Computed values

| crystal | space group | system | theory | result |
|---|---|---|---|---|
| Ti2Ni2Cu2InAl | P-4m2 | in the unit cell of Ti2Pt2Cu2InAl | r²SCAN | electronic density of states near the Fermi level (within about 0.2 eV) 0.548 states/eV per atom |
| K3RbPd2O4 | Cm | - | GGA-PBEsol | compression modulus 60 GPa |